Calculated properties

* HfSnO₄ in P2₁/c, no. 14, (0 1 0) facet, 4.8 Å thick film: GGA-PBEsol surface energy 1.36 J m-2
* KCl, (110) slab, roughly 11 Å in thickness, outermost K sites occupied by Na: r²SCAN theoretical E_gap 4.68 eV
* Mg₂SiSe₆S in R3, no. 146, 2D sheet, 1 layer thick: LDA theoretical Eg^dir 0.713 eV
* GeSi₂N₄ in Pm, no. 6: PBEsol+D3(BJ) theoretical maximum bandgap in the neighbourhood of the Fermi energy 3.750 eV, theoretical energy separation between the highest filled and lowest empty states 3.750 eV
* Ti₂PdNiSi₂ in Pmc2₁, no. 26: MACE-MPA-0 (machine-learned potential) bulk modulus K 158 GPa
* TiAgAl₂ in P4/mmm, no. 123, (1 1 0) facet, 10.2 Å thick film: WC density of states within about 0.2 eV of the Fermi energy 0.650 states/eV per atom
* InGa₂NAs₂ in P3m1, no. 156, neutral In-on-Ga antisite (next to 4 As), 24-atom supercell: GGA-PBEsol mean radial displacement of the defect's first coordination shell (positive outward) 0.120 Å, largest host-atom relaxation distance 0.174 Å
* ordered Sc₀.₆In₀.₂Al₀.₂N in R3m, no. 160: MACE-MPA-0+D3(BJ) (machine-learned potential) elastic stiffness constant C44 123.1 GPa, Hill-averaged Poisson ratio 0.239
* GaAlN2 in P3m1, (11-20) surface, 6.3 Å film: GGA-PBE electron affinity χ 3.68 eV
* SiSn in F-43m, (110) surface, 8.6 Å film, hydrogen-capped: HSE06@PBE theoretical Eg^dir 1.778 eV
* ilmenite CdSnO3 in R-3, neutral Sn vacancy, 30-atom cell: r²SCAN theoretical maximum bandgap in the neighbourhood of the Fermi energy 0.560 eV, theoretical energy separation between the highest filled and lowest empty states 0.038 eV [experimental value: undoped CdSnO3 (ilmenite, R-3): band gap 3.07 eV]
* LaFeSi, (100) film, about 8 Å thick (on the ordered crystal's own axes), with Ce for the outermost La: GGA-PBEsol (remark: doubtful) density of states within about 0.2 eV of the Fermi energy 1.059 states/eV per atom
* wurtzite CdS, (112̄0) facet, 8.4 Å thick film: GGA-PBE electron affinity χ 4.28 eV [experimental value: CdS (P63mc): electron affinity 4.5 eV (approximate value)]
* CuAl₂ in Cmmm, no. 65, neutral missing Cu atom, 36-atom supercell: GGA-PBEsol density of states within about 0.4 eV of the Fermi energy 0.358 states/eV per atom
* perovskite KNiF₃: GGA-PBE length of lattice vector a 4.055 Å [experimental value: a = 4.013 Å (perovskite, 298 K, X-ray powder diffraction)]
* InGa2AlO6 in Cm, neutral Ga vacancy (site 1 of 2), 30-atom cell: HSE06@PBE theoretical maximum bandgap in the neighbourhood of the Fermi energy 2.008 eV, theoretical energy separation between the highest filled and lowest empty states 0.719 eV, net spin magnetization integrated over the cell 3 μB, max. atomic spin moment ms 0.352 μB